First-principles data

Calculations on atomic O adsorbed on Rh(111) precovered with 2.0 CH2CHCH2 per nm² (1.01 nm² cell) with rev-vdW-DF2 yield a d(O_ads–Rh_surf), shortest of 1.99 Å.